## antifluorite K2Se (Fm-3m)
HSE06@PBE results
calculated band gap: 3.0 eV